With optPBE-vdW, we obtain for CuAg3 in No. 129 a DOS within ~0.4 eV of E_F of 0.291 states/eV per atom.
With PBEsol+U, we obtain for Ce substituting for Sr in infinite-layer SrCuO2 in P4/mmm (1 in 8) (remark: doubtful) a DOS within ~0.4 eV of E_F of 0.151 states/eV per atom.
Calculations on Al6FeMnSc8 in No. 139 with PBEsol yield a DOS within ~0.4 eV of E_F of 0.619 states/eV per atom, a near-E_F spin polarization of -17.68 %, a highest spin magnetic moment among all atomic sites of 0.705 μ_B and an enthalpy of mixing ΔH_mix from the P4/mmm end members Sc4FeAl3 and Sc4MnAl3 of 2.020 meV/atom.
Calculations on Nb replacing Zr (Nb(Zr)) (next to 6 Hf and 6 Zr) in Zr2Hf in No. 189 (sublattice concentration 1/24) with PBEsol yield a DOS within ~0.4 eV of E_F of 1.144 states/eV per atom.